Simulation summary

We ran HSE06 on a-InGaZnO₄ (cooled at 3 K/ps) with interstitial O (at a site where it rests at charge 0 as a peroxide ion, with O bonded to Ga at 2.06 Å, In at 2.37 Å, In at 2.44 Å, and O bonded to Ga at 1.86 Å, In at 2.44 Å) (remark: a learned potential made the glass; not checked against measurements, and a related check on crystals missed; a single hole may be bound too weakly; one site in one model; includes a lasting rearrangement of the glass) and found that its U_eff is -0.95 eV.
We ran r²SCAN on a near-interface Si dangling bond backed by three Si, HfSiO₄ on Si(001) (0.6 Å into the Si from interface 2, the lower (001) face of Si against HfSiO4) (remark: one site in one model; the same calculation in HSE06 failed its lab check) and found that its effective Hubbard correlation energy U of the defect at charge 0 is 0.78 eV.
When N_O in amorphous In-Ga-Zn-O (In:Ga:Zn = 5:1:6) (at an O site originally bonded to In at 2.03 Å, Zn at 2.05 Å, In at 2.09 Å, Zn at 2.44 Å) is calculated with DD-PBE0 (remark: a learned potential made the glass; not checked against measurements, and a related check on crystals missed; a single hole may be bound too weakly; one site in one model), the U_eff is -0.36 eV.
When an O vacancy near the interface of Al2O3 on 4H-SiC(0001) (0.8 Å into the amorphous Al2O3 from interface 1, the Si face, (0001), of 4H-SiC against Al2O3, at a site bonded to 1 Al + 1 Si) is calculated with HISS (remark: one site in one model; includes a wider rearrangement of the stack; a lower structure may be missing; the same calculation in HSE06 missed its lab check), the effective Hubbard correlation energy U of the defect at charge +1 is -0.17 eV.
When a silicon monovacancy near the interface of HfO₂ with the (001) face of silicon (1.7 Å into the Si from interface 1, the upper (001) face of Si against HfO2, at a site bonded to 4 Si) is calculated with TASK (remark: one site in one model; includes a wider rearrangement of the stack; not converged with the cell's size; the same calculation in HSE06 missed its lab check), the effective Hubbard correlation energy U of the defect at charge +1 is 1.39 eV and the effective Hubbard correlation energy U of the defect at charge 0 is -0.57 eV.
We ran HSE06 on interstitial C near the interface of SiO2 on the polar faces of 4H-SiC (4.2 Å into the 4H-SiC from interface 1, the Si face, (0001), of 4H-SiC against SiO2, bonded to 1 C + 2 Si at charge +2, bonded to 1 C + 3 Si at charge -2) (remark: one site in one model; a lower state of another sort isn't counted; its depth differs with its charge; this method missed its lab check) and found that its effective Hubbard correlation energy U of the defect at charge 0 is 1.09 eV and its effective Hubbard correlation energy U of the defect at charge -1 is 0.58 eV.
We ran HSE06 (relaxed in HSE06) on N_O in amorphous In-Ga-Zn-O (In:Ga:Zn = 2:2:1) (mean over sites) (remark: a learned potential made the glass; not checked against measurements, and a related check on crystals missed) and found that its U_eff is 0.17 eV.
We ran HSE06 (relaxed in HSE06) on interstitial O₂ in a-InGaZnO with In:Ga:Zn = 1:4:1 (at a site beside a void where it rests at charge 0 as a triplet O2 molecule, with O bonded to no metal, and O bonded to no metal) (remark: a learned potential made the glass; not checked against measurements, and a related check on crystals missed; one site in one model) and found that its U_eff is 0.46 eV.
We ran HSE06 (relaxed in HSE06) on an interstitial O2 molecule in amorphous In-Ga-Zn oxide (In:Ga:Zn = 4:1:1) (at a site beside a void where it rests at charge 0 as a triplet O2 molecule, with O bonded to no metal, and O bonded to no metal) (remark: a learned potential made the glass; not checked against measurements, and a related check on crystals missed; one site in one model) and found that its U_eff is -0.25 eV.
When extra H atom at an interstitial site near the amorphous ZrO₂/amorphous Al₂O₃ interface (3.3 Å into the amorphous ZrO2 from interface 1, bonded to 1 O at charge +1, bonded to 2 Zr at charge -1) is calculated with r²SCAN (remark: one site in one model; the same calculation in HSE06 missed its lab check), the effective Hubbard correlation energy U of the defect at charge 0 is -3.55 eV.
When extra H atom at an interstitial site near the amorphous Al₂O₃/amorphous SiO₂ interface (0.3 Å into the amorphous SiO2 from interface 2, bonded to 1 O at charge +1, bonded to 1 Al at charge -1) is calculated with TASK (remark: one site in one model; the H stays a proton, with its electrons on the stack's own atoms; the same calculation in HSE06 missed its lab check), the effective Hubbard correlation energy U of the defect at charge 0 is -2.76 eV.
We ran TASK on oxygen vacancy near the a-HfO₂/a-Al₂O₃ interface (1.9 Å into the amorphous Al2O3 from interface 2, at a site bonded to 3 Al + 1 Hf) (remark: one site in one model; a nearby site is lower; a lower state of another sort isn't counted; not converged with the cell's size; a lower structure may be missing; the same calculation in HSE06 missed its lab check) and found that its effective Hubbard correlation energy U of the defect at charge +1 is -1.38 eV.